Calculated properties

clean InAs(110), etch step *InBr + Br2(g) → *InBr-Br + Br (on 1 As), where Br is shared with In (Br2 splitting its Br-Br bond; once the site has reacted with 1 Br2), 1.57 nm² supercell
functional: r2SCAN+rVV10
remark: not checked against measurements; a barrierless path may exist; a higher saddle may lie on the way; a lower path may exist; the saddle covers only a later part of the step
ΔE‡ relative to the initial state: 0.24 eV
energy of the TS referenced to the separated reactants: -2.31 eV

2H-molybdenum ditelluride, interstitial Ti atom
functional: DD-RSH-CAM
remark: a lower state may be missing; less sure for a partly filled d or f shell; a charge may not be stable; this method missed its lab check
transition level (2+/0) above E_v: 0.27 eV
transition level (2+/0) below E_c: 0.87 eV
double acceptor level (-/2-) above E_v: 1.09 eV
double acceptor level (-/2-) below E_c: 0.05 eV

zircon (ZrSiO4), pair made of an Al atom occupying a Si lattice site and an interstitial H atom, q = -1, S = 1/2, approximately C1 symmetry
functional: PBEsol on HSE06 geometries
remark: this charge is never the stable one
total spin population on the Al atoms: 0.00 electrons
total spin population on the H atoms: 0.01 electrons
total spin population on the O atoms: 0.20 electrons
total spin population on the Si atoms: 0.03 electrons
total spin population on the Zr atoms: 0.76 electrons

a shorted capacitor of polar (Pca21) ZrO2 (001) between Ti-ended TiN(111) electrodes, 8 cation planes thick, rock-salt TiN strained to fit the film, abrupt single-domain model, polarization counted from cubic fluorite, with 1/2 H added for each outermost cation at its top interface
functional: PBEsol on r2SCAN+rVV10 geometries
remark: not checked against measurements; a band edge is near the Fermi level in r2SCAN+rVV10, so carriers may spill into the film; electrons in the film probably pin an interface's barrier; such voltages were far off in lab checks, mostly with the wrong sign
V_bi at D = 0 (top electron barrier minus bottom): 0.05 V

Sb on Si's site with added H near the interface of nitrided SiO2 on the polar faces of 4H-SiC, depth 3.1 Å into 4H-SiC measured from interface 1, the (0001) Si face of 4H-SiC facing nitrided SiO2
functional: TASK
remark: one site in one model; shallow levels aren't counted; its depth differs with its charge
favoured charge state with the Fermi energy at the 4H-SiC VBM: 2 e
stable charge state at the CBM of 4H-SiC: 0.00 e

amorphous indium gallium zinc oxide with an atomic ratio of In:Ga:Zn = 2:3:1, O atom (bonded to 2 Ga and 2 Zn; 3.75 Å from the defect) at interstitial H (charge +1; as a hydroxyl; nearest metals Zn at 2.3 Å, Ga at 2.6 Å, In at 2.6 Å, In at 2.7 Å and Ga at 2.9 Å)
functional: HSE06 on r2SCAN geometries
remark: such values missed their lab check; a learned potential made the glass
electric quadrupole coupling constant C_Q of the O-17 nucleus: -2.93 MHz

amorphous InGaO_x (In/Ga = 1/1), O atom (bonded to 3 In; 3.41 Å from the defect) at an O vacancy holding one H (charge +1; as H on metal; the missing O was bonded to 1 In and 2 Ga; nearest metals Ga at 1.9 Å, Ga at 1.9 Å, In at 2.4 Å, In at 3.4 Å and Ga at 3.5 Å)
functional: r2SCAN
remark: such values missed their lab check; a learned potential made the glass
electric quadrupole coupling constant C_Q of the O-17 nucleus: 5.49 MHz
asymmetry η_Q of the quadrupole coupling tensor: 0.53

amorphous GaZnO_x (Ga/Zn = 5/1), O atom (neighbours Ga at 1.84 Å (which has 3 O), Ga at 1.86 Å (4 O), Zn at 2.04 Å (5 O); 3.13 Å from the defect) at an O vacancy holding one H (charge 0; as H on metal; the missing O was bonded to 3 Ga; nearest metals Ga at 1.5 Å, Ga at 2.9 Å, Ga at 3.1 Å, Ga at 3.2 Å and Ga at 3.3 Å)
functional: HSE06 on r2SCAN geometries
remark: not checked against measurements; a learned potential made the glass; this form is never the stable one in HSE06
contact hyperfine parameter for O-17: -55.8 MHz
smallest-magnitude principal value of the ¹⁷O hyperfine tensor: -42.1 MHz
¹⁷O hyperfine tensor eigenvalue of second-largest magnitude: -42.3 MHz
largest-magnitude principal component of the oxygen-17 hyperfine interaction: -83.1 MHz

cubic boron arsenide in F-43m, #216, interstitial Cl atom, charge state +1
functional: HSE06
remark: from a small supercell, whose images affect the defect strongly; rough, as an atom is too loosely held to be harmonic
minimum principal value of the onsite force-constant tensor Φ_ii of the chlorine atom: 2.6 eV/Å²
middle eigenvalue of the on-site force-constant matrix of Cl: 15.0 eV/Å²
on-site force constant of Cl along the stiffest direction: 41.7 eV/Å²

Mo(110)/w-Al0.67Sc0.33N(0001)/Mo(110) capacitor in short circuit, 8 cation planes thick, ordered alloy with zigzag chains of the rarer cation, bcc Mo strained to fit the film, single domain, with Ti in place of the metal of the electrode's first plane at its top interface, polarized away from the top interface
functional: PBEsol with a finer k-mesh on r2SCAN+rVV10 geometries
remark: the same calculation in HSE06 missed its lab check
n-type Schottky barrier with polarisation pointing away from the interface: 0.36 eV
Schottky barrier for electrons Φ_Bn (P toward the contact): 1.21 eV
hole barrier height for polarization directed away from the interface: 2.52 eV
hole barrier height for polarization directed toward the interface: 1.67 eV

amorphous InGaZnO4 with no surface termination, one impact of a neutral 25 eV H atom, θ = 0°, aim point 0.1 Å from the topmost In atom, impact parameters 1.69 Å to O at the top and 0.10 Å to In at 1.2 Å below the top, T = 0 K, at peak force on the projectile
functional: r2SCAN+rVV10 on r2SCAN geometries
remark: not checked against measurements; the pseudopotentials make the closest collision's repulsion too high; one trajectory, not a mean; a learned potential made the glass
relative potential energy (reference: substrate at rest, projectile far from the surface): 24.61 eV

gaseous Hacac, name: acetylacetone (enol)
functional: G0W0@ωB97X-D3(BJ)//ωB97X-D3(BJ)
E_B of occupied level 7 (numbered from the HOMO, degenerate levels grouped): 14.8 eV
E_B of occupied level 8 (numbered from the HOMO, degenerate levels grouped): 14.8 eV
E_B of occupied level 9 (numbered from the HOMO, degenerate levels grouped): 15.2 eV
E_B of occupied level 10 (numbered from the HOMO, degenerate levels grouped): 15.6 eV
E_B of occupied level 11 (numbered from the HOMO, degenerate levels grouped): 16.4 eV
E_B of occupied level 12 (numbered from the HOMO, degenerate levels grouped): 16.8 eV

reaction Ir(Me-amd)(CO)2* → Ir(CO)2* + Me-amd* on Ir(111) precovered with 6.2 CH3 per nm², 1.61 nm² cell, Me-amd: N,N'-dimethylacetamidinate
functional: RPBE//rev-vdW-DF2
remark: a lower path may have been missed; the saddle is mainly another motion than the bond's breaking; the reactant is unbound in this method, so this means little
energy barrier for the surface reaction from the adsorbed initial state: 1.94 eV

amorphous GaZnO_x (Ga/Zn = 1/1), O atom (of a hydroxyl; neighbours Zn at 2.04 Å (which has 4 O), Zn at 2.08 Å (4 O), Zn at 2.15 Å (4 O); H at 0.983 Å; 0.98 Å from the defect) at interstitial H (charge +1; as a hydroxyl; nearest metals Zn at 2.4 Å, Zn at 2.5 Å, Zn at 2.5 Å, Ga at 3.0 Å and Zn at 3.0 Å), spectral broadening 1 eV, measured ZnO peak used as the energy calibration standard
functional: LAK with a full core hole on r2SCAN geometries
remark: not checked against measurements; a learned potential made the glass
σ_peak of the O K-edge absorption (single peak): 1.72 Mb

reaction Al(hfac)(CH3)2* → Al(CH3)2* + hfac* on Al/Cu-terminated θ-CuAl2(101), hfac: hexafluoroacetylacetonate
functional: harmonic transition-state theory on optB88-vdW//rev-vdW-DF2
remark: the same calculation in rev-vdW-DF2 missed its lab check on barriers; the surface itself rearranges; no saddle, and the path may rise further
log₁₀(k_−1/s⁻¹), reverse step, per site with θ = 1 for each reacting adsorbate, T = 300 °C: 11.6

Ti(C6H6)2* → Ti(C6H6)* + C6H6* on the Si-terminated C49-TiSi2(021) surface (a < c < b)
functional: optB88-vdW//rev-vdW-DF2
remark: this method puts whole depositions too far uphill
reaction energy with each species adsorbed separately: -2.12 eV